Calculated properties

[r²SCAN] Cr3Si4 in I4/mmm, (112) surface, no spin: surface energy = 2.2 J/m2
[r²SCAN] Ti8CN7 in Fm-3m, (100) surface: surface energy = 1.5 J/m2
[r²SCAN] trigonal CsTh2Te3 in P-3m1: calculated band gap = 0.0 eV
[HSE] monoclinic K3BaSc4AsSe7 in Cm: calculated band gap with spin-orbit coupling = 1.53 eV
[r²SCAN] tetragonal Sc3Ni5B2(2 1 1) surface in P4/mbm: surface energy = 1.9 J/m2
[r2SCAN+rVV10] tetragonal LiCaCuSnS4 in I-4: bulk modulus = 35 GPa
[r2SCAN+rVV10] tetragonal NaGaSe2 in I-4m2: formation energy = -0.9 eV/atom
[r2SCAN+U] triclinic Ba2Sr2Ni7GaV8O32 in P1: magnetic moment = 0.0 μB/atom
[r²SCAN] LiNbO3-type ZnTiO3(01-15) surface in R3c: surface energy = 1.2 J/m2
[r2SCAN+rVV10] hexagonal KHgAs in P6_3/mmc: shear modulus = 20 GPa, Young's modulus = 49 GPa
[r2SCAN+rVV10] rhombohedral Ta4Mo2Re2O23 in R32: formation energy = -2.4 eV/atom
[r²SCAN] V7S8 in C2/m (remark: the magnetic order is undecided): magnetic moment = 0.2 μB/atom